| crystal | system | theory | remark | net GPC (Mo, 300 °C) [atoms/nm²] | net GPC (Mo, 400 °C) [atoms/nm²] |
|---|---|---|---|---|---|
| MoBr4/(CH3)2NNH2 thermal ALD process for Mo on Mo(110) | doses: 10 Pa for 2 s then 100 Pa for 10 s, with 5 s purges | a mean-field microkinetic model on rev-vdW-DF2 (worse than guessing on published processes) | this model missed its lab check; no growth of Mo, with solid C favoured; that may be false, as this functional puts deposition too far uphill; not yet steady | 0.00 | 0.037 |